First-principles data

B2GP-PLYP-D3(BJ)//ωB97X-D3(BJ) predicts that the gas-phase dissociative ionization e⁻ + BH3(NMe3) → BH2(NMe3)⁺ + H + 2 e⁻ (remark: not checked against measurements) has a thermodynamic threshold energy at 0 K of 9.31 eV.
ωB97X-D3(BJ) predicts that gaseous SbCl2(NCO)⁻ (doublet, anion of: dichloro(isocyanato)antimony) has a zero-point vibrational energy (ZPVE) of 0.397 eV, a lowest harmonic vibrational frequency of 38 cm-1 and a maximum harmonic wavenumber ν̃_max of 2308 cm-1.
PBE0-D3(BJ)/SMD//B3LYP-D4 predicts that the aqueous cleavage of the Ge-Si bond of GeH(SiH3)F-SiH3 (a cluster model of SiGe) by F⁻ (3 further explicit waters, etchant at 1 mol/L, associative path) (remark: this method missed its lab check; ωB97M-V's barriers for Ge and SiGe are far above those from measured etch rates) has a maximum Gibbs energy rise from the reactants or any minimum to a later transition state at 25 °C of 147.7 kJ/mol and a log10 of the Eyring rate constant per bond (s⁻¹) at 25 °C and 1 M etchant of -13.1.
rev-vdW-DF2 predicts that Ta(NH)Br3 adsorbed on N-terminated ε-TaN(10-11) (remark: this method missed its lab check; some starts fell apart, so it may be short-lived) has a reaction energy to form it from solid tantalum and gaseous HBr, NH3 and H2 of -7.36 eV.
PW6B95-D3(BJ)//ωB97X-D3(BJ) predicts that the pre-reaction complex for the gas-phase abstraction reaction TiF4 + CH3 → TiF3 + CH3F (doublet) (remark: not checked against measurements) has a H(298 K) − ΣH(free reactants, 298 K) of -10.2 kJ/mol.
ωB97M-V//ωB97X-D3(BJ) gives gaseous Sn(OH)(OiPr) (name: hydroxo(isopropoxo)tin) an O 2p AO contribution to the ionized MO (vertical ionization) of 48 %, a Sn 5s AO contribution to the ionized MO (vertical ionization) of 21 %, a Sn 5p AO contribution to the ionized MO (vertical ionization) of 15 %, a H 1s AO contribution to the ionized MO (vertical ionization) of 8 % and an RMS radius of the vertically ionized orbital of 2.0 angstrom.
DFT (PBEsol) gives the coincidence interface of CoAl(110) with Si-terminated 3C-SiC(111) (matched at 8:11 surface cells, rotated by 12.4°, SiC strained by 3.1% and -3.3%) (remark: the same calculation in r2SCAN missed its lab check; an idealized interface; the interface was relaxed in a higher electronic state; its electronic or magnetic state is unsure) an adhesion energy of 3.94 J/m².
rev-vdW-DF2//r2SCAN+rVV10 predicts that the reaction Sn (second layer) + Si (top layer) → Sn (top layer) + Si (second layer) (direct exchange between the top two layers; the two bonded atoms swap places directly, with no adatom or vacancy to help) on H-covered Si(001)-2×1, strained by −1.5% in its plane (2.29 nm² cell) (remark: not checked against measurements) has an E_act of 2.59 eV and a reverse activation barrier Ea(rev) of 2.63 eV.
DFT (PBEsol) predicts that substoichiometric polar Pca2_1 HfO2 with uncompensated oxygen vacancies occupying 1.56% of the O sublattice ((111) film at +2% biaxial strain, Hf32O63 cell) (remark: not checked against measurements) has a lattice parameter a of 5.272 angstrom, a unit-cell dimension along the b axis of 5.059 angstrom and a c-axis length of 5.066 angstrom.
harmonic transition-state theory on RPBE//rev-vdW-DF2 predicts that the reaction HBr* + O* → OH* + Br* on Si-terminated tetragonal MoSi2(112) (remark: the surface itself rearranges) has a base-10 logarithm of the per-site forward rate constant in s⁻¹ at 200 °C and unit coverages of 11.5, a base-10 logarithm of the per-site forward rate constant in s⁻¹ at 300 °C and unit coverages of 11.5, a base-10 logarithm of the per-site forward rate constant in s⁻¹ at 400 °C and unit coverages of 11.5 and a common logarithm of the rate constant of the back reaction in s⁻¹ per site, at 300 °C and unit coverages of -4.5.
r2SCAN+rVV10 gives the reaction H(g) → H(surface) on H/Pd(111) with 5.1 H atoms nm⁻² adsorbed on the originally clean surface (0.79 nm² cell) (remark: this method missed its lab check; its electronic state is in doubt; r2SCAN+rVV10's magnetism here may be an artefact) a ΔEr averaged over coverage from 0 to this value of -2.97 eV.
TASK on r2SCAN geometries gives Si3Ge (P-4m2) with N on 12.5% of the Ge sites (1.5×10²¹ cm⁻³) (ordered alloy, periodic array of neutral dopants, at the undoped r2SCAN lattice, site symmetry m, no spin-orbit coupling) (remark: not checked against measurements; another form is close in energy, and other methods may prefer it) a shift on doping of the fourth-lowest level into which the conduction band edge splits (majority spin) of 0.873 eV and a spectral weight of the fourth-lowest level into which the conduction band edge splits (majority spin) of 15 %.